compound  space group  system  functional  result  experiment
TiZr2S3Se3  P3m1, #156  -  r2SCAN+rVV10  heat of formation -1.61 eV/atom  -
CdS  P3221, #154  -  HSE06  calculated Eg 1.73 eV  CdS (phase not stated): band gap 2.4 eV (bulk crystal)
CsRb2LiF4  Imm2, #44  -  PBEsol  G_Hill 10.72 GPa; Hill-averaged Young's modulus 28.59 GPa; VRH Poisson's ratio 0.333; longitudinal sound speed in the polycrystalline material 3.262 km s⁻¹; aggregate shear-wave velocity VS 1.631 km s⁻¹  -
α-Si3N4  P31c  +2.25% shear strain between [0001] and [11-20]  r2SCAN  static dielectric constant ε0 7.7  unstrained Si3N4 (α, P31c): static permittivity 7.68 (CVD, at 35 GHz, density 3.15 g/cm3)